Q: What does r2SCAN meta-GGA give for RbPuO(AsO4) (C2/c)?
A: The mean electron mass is 4.30 electron masses.

Q: What does r2SCAN+U give for MnMoF6 (P-1)?
A: The mean electron mass is 24.00 electron masses.

Q: What does r2SCAN meta-GGA give for K2BiWO4(PO4) (Ibca)?
A: The mean electron mass is 2.70 electron masses.

Task: estimate the r2SCAN+U+rVV10 result for TaVBr6 (P-31m).
Answer: mean electron mass 4.20 electron masses

Q: What does r2SCAN+rVV10 give for CuClF (Pmmn)?
A: The mean electron mass is 18.00 electron masses.

Task: estimate the r2SCAN meta-GGA result for SrSnF6 (P312).
Answer: mean electron mass 0.71 electron masses

Q: What does r2SCAN meta-GGA give for K3(B12H12)Br (R-3m)?
A: The mean electron mass is 0.45 electron masses.

Q: What does r2SCAN+rVV10 give for Rb4FeS4 (P4_2/nmc)?
A: The mean electron mass is 3.50 electron masses.

Task: estimate the r2SCAN+U result for CrNbO4 (P2/c).
Answer: mean electron mass 1.70 electron masses

Task: estimate the r2SCAN+rVV10 result for KAgUSe3 (Cmcm).
Answer: mean electron mass 4.60 electron masses

Task: estimate the r2SCAN meta-GGA result for AgMgScF6 (P-31c).
Answer: mean electron mass 0.67 electron masses

Task: estimate the r2SCAN+rVV10 result for NpCl6 (R-3).
Answer: mean electron mass 15.00 electron masses

Q: What does r2SCAN+rVV10 give for Ba2MgS2Br2 (I4/mmm)?
A: The mean electron mass is 0.78 electron masses.

Q: What does r2SCAN+rVV10 give for BaMgTe2 (Pnma)?
A: The mean electron mass is 0.44 electron masses.

Q: What does r2SCAN meta-GGA give for LiSiB (F-43m)?
A: The mean electron mass is 0.28 electron masses.

Task: estimate the r2SCAN meta-GGA result for Pb2ZnTeO6 (C2/m).
Answer: mean electron mass 0.53 electron masses

Task: estimate the r2SCAN meta-GGA result for K4Cu4OCl10 (C2/c).
Answer: mean electron mass 29.00 electron masses

Task: estimate the r2SCAN+U result for Fe(SO4)2 (R3).
Answer: mean electron mass 15.00 electron masses

Task: estimate the r2SCAN+rVV10 result for Cs2HgBr4 (P21/c).
Answer: mean electron mass 0.65 electron masses

Task: estimate the r2SCAN+rVV10 result for C8H17BrN2 (P2_1).
Answer: mean electron mass 1.90 electron masses

Task: estimate the r2SCAN+rVV10 result for C10H10Cl4MnN2 (C2/c).
Answer: mean electron mass 11.00 electron masses

Task: estimate the r2SCAN+rVV10 result for Rb3Hg2Cl7 (I4/mmm).
Answer: mean electron mass 0.44 electron masses

Task: estimate the r2SCAN+rVV10 result for SrBi2S4 (R-3m).
Answer: mean electron mass 0.33 electron masses

Task: estimate the r2SCAN+rVV10 result for Tl3Pb2USe6 (C2/m).
Answer: mean electron mass 5.60 electron masses

Task: estimate the r2SCAN+rVV10 result for Y7FeI12 (R-3).
Answer: mean electron mass 2.00 electron masses

Task: estimate the r2SCAN meta-GGA result for CaMoO4 (C2/m).
Answer: mean electron mass 2.50 electron masses

Q: What does r2SCAN+rVV10 give for C6H4O2NCl (P-1)?
A: The mean electron mass is 2.90 electron masses.

Task: estimate the r2SCAN meta-GGA result for M'-YTaO4 (P2/c).
Answer: mean electron mass 1.90 electron masses

Q: What does r2SCAN meta-GGA give for KBO2 (R-3c)?
A: The mean electron mass is 0.58 electron masses.

Q: What does r2SCAN+rVV10 give for Li3Pm2YTe6 (C2/m)?
A: The mean electron mass is 0.39 electron masses.

Task: estimate the r2SCAN meta-GGA result for BiCu7O12 (Im-3).
Answer: mean electron mass 1.70 electron masses

Task: estimate the r2SCAN meta-GGA result for PbCuPuS3 (P2_1/m).
Answer: mean electron mass 3.00 electron masses